Computed values

| formula | space group | system | theory | remark | result |
|---|---|---|---|---|---|
| oxygen-deficient Sc-doped rutile TiO2 (2 Ti-site Sc and 1 O vacancy in 12 f.u.) | - | lowest arrangement found, stress-free, space group Pm, the ideal rutile cell's axes a ≤ b, single domain at 0 K and fixed strain | r2SCAN+rVV10 with PBEsol's Born charges and ε∞ | this method missed its lab check; the rutile cell can't hold a distortion that may lower it; the cell is polar, so this may be a frozen ferroelectric's response; undoped rutile TiO2 comes out much too soft | lowest principal static k-value 37.7; second-largest principal static dielectric constant 71.4; largest principal static dielectric constant 78.4 |
| hcp Ru (11-21)[1-100] symmetrical tilt grain boundary containing Sc | - | dopant on Ru site, 4.77 dopant atoms/nm² | r²SCAN | - | minimum Sc-Ru distance 2.52 Å; Q_Bader of solute Sc 1.47 e; Δδ_n (normal expansion, relative to clean GB) 0.10 Å |
| adsorbate-free Mo (110) facet | - | C atom (in C10H14CuO4; bonded to O and 2 C, and to 2 Mo of the surface) of the adsorbed product of the step Cu(acac)2 → Cu(acac)* + acac*, surface coverage 0.89 nm⁻² | r2SCAN ΔSCF on r2SCAN+rVV10 geometries | its lab check passed, but had no case like this; the product may have lower forms | C 1s XPS peak position on a Fermi-referenced binding-energy scale calibrated with one measured line 285.51 eV |
| *Mo(CO)6 → *Mo(CO)5 + *CO on the Si-terminated (110) facet of Mo3Si | - | - | harmonic transition-state theory on r2SCAN+rVV10//rev-vdW-DF2 | the same calculation in rev-vdW-DF2 missed its lab check on barriers; a bond is so stretched that an adsorbate may be little more than its pieces | log10 of the reverse rate coefficient in s⁻¹ per surface site at 300 °C, for unit coverages of the reacting species -12.7 |
| α-cristobalite SiO2(101) with 2.4 OSiMe3 and 2.4 OH per nm² | - | etch step (*O)Si(CH3)3 + HF(g) → (*O)SiF(CH3)2 + CH4(g) (HF replacing CH3), 1.63 nm² cell | transition-state theory on RPBE//r2SCAN+rVV10 | r2SCAN+rVV10 missed its lab check on barriers | log10 of the reaction rate per free site (s⁻¹) from the gas at 1 Torr and 25 °C -25.2; log10 of the reaction rate per free site (s⁻¹) from the gas at 1 Torr and 250 °C -13.4; log10 of the reaction rate per free site (s⁻¹) from the gas at 1 Torr and 600 °C -7.0 |
| gas-phase EI fragmentation C2F4 + e⁻ → [CF2]⁺ + CF2 + 2e⁻ | - | parent molecule: tetrafluoroethylene | r2SCAN-D4//ωB97X-D3(BJ) | - | thermochemical reaction threshold ΔE(0 K) 14.22 eV |
| wurtzite AlN | P63mc | interstitial C, net spin 1 μB at charge -1 and 0 μB at charge -2, in a metastable form at charge -1 | HISS + one-dimensional multiphonon theory with HSE06 coupling | such values missed their lab check badly, and real capture can be far faster | direct nonradiative multiphonon electron capture cross section at T = 300 K, initial charge state -1 1.4e-22 cm² |
| monoclinic (P21/c) Hf0.5Zr0.5O2 with Ga on 12.5% of the cation sites and compensating vacancies on 3.12% of the O sites | - | clamped to the polar phase's (001) plane at +2% biaxial strain, in its own lowest orientation, one quasi-random Hf14Zr14Ga4O62 cell | r2SCAN+rVV10 | - | effective coordination number of O 3.3; d_mean(O), bond length 2.102 Å |
| antipolar orthorhombic (Pbca) Hf0.5Zr0.5O2 doped with 6.25 cat.% Ni, charge-compensated by oxygen vacancies on 3.12% of the O sites | - | zero pressure, one Hf15Zr15Ni2O62 SQS | HSE06 on r2SCAN+rVV10 geometries | not checked against measurements | calculated E_g (counting any defect levels) 4.5 eV |
| Ta(CH3)2Cl(ads) → Ta(CH3)2(ads) + Cl(ads) on ε-TaN(10-11) (N termination) | - | - | harmonic transition-state theory on optB88-vdW//rev-vdW-DF2 | the same calculation in rev-vdW-DF2 missed its lab check on barriers | log10 of the forward rate constant in s⁻¹ at 200 °C 10.9; log10 of the forward rate constant in s⁻¹ at 300 °C 11.3; log10 of the forward rate constant in s⁻¹ at 400 °C 11.5; log10 of the reverse rate coefficient in s⁻¹ per surface site at 300 °C, for unit coverages of the reacting species 6.6 |
| the gas-phase dissociation GeMe2(OMe)⁻ → GeMe2 + OCH3⁻ | - | - | ωB97M-V//ωB97X-D3(BJ) | not checked against measurements; a structure keeps a stray imaginary mode | dissociation energy D_0 2.66 eV |
| a-HfO2 with 6.7 F/nm² | - | etch step HCl(g) → Cl (on 1 Hf) + H (on 1 O) (HCl splitting its H-Cl bond, starting over Hf and O), in-plane supercell area: 1.19 nm2 | r2SCAN+rVV10 | not checked against measurements; one patch of a glass that a learned potential made; the surface is metastable, as it has a lower form | adsorption energy of the reactant in the initial state, negative when bound -0.56 eV; ΔE_rxn (separated reactants → product) -1.09 eV |
| low-density a-InGaZnO4 model with ρ = 5.24 g·cm⁻³ | - | O atom (bonded to 1 In and 2 Zn; to 1 In and 3 Zn without the defect; 3.65 Å from the defect) at interstitial H (charge +1; as a hydroxyl; nearest metals Zn at 2.7 Å, Zn at 2.7 Å, Zn at 2.7 Å, Zn at 3.5 Å and In at 3.8 Å) | LAK on r2SCAN geometries | such values missed their lab check; a learned potential made the glass | oxygen-17 quadrupolar coupling C_Q 3.82 MHz |
| a-In–Ga–Zn–O with cation ratio In:Ga:Zn = 2:1:3 | - | O atom (neighbours Zn at 2.00 Å (which has 4 O), In at 2.13 Å (5 O), Zn at 2.14 Å (4 O), Zn at 2.14 Å (5 O); 2.81 Å from the defect) at an O vacancy holding one H (charge +1; as H on metal; the missing O was bonded to 2 In and 1 Zn; nearest metals Zn at 1.8 Å, In at 2.0 Å, In at 2.3 Å, In at 3.3 Å and Zn at 3.5 Å) | r²SCAN | such values missed their lab check; a learned potential made the glass | oxygen-17 quadrupolar coupling C_Q -0.88 MHz; quadrupolar asymmetry parameter η_Q 0.81 |
| h-BN | P63/mmc | B-site vacancy next to an interstitial H atom, expt. lattice, q = -1, C2v | GGA-PBEsol | - | bond length r(H–N) in the defect centre 1.039 Å; H...N separation between the hydrogen of the defect and the closest acceptor it points towards 1.828 Å |
| the gas-phase dissociation AlH2(iBu) → AlH2 + iBu | - | - | B2GP-PLYP-D3(BJ)//ωB97X-D3(BJ) | not checked against measurements | bond cleavage energy at 0 K 3.26 eV |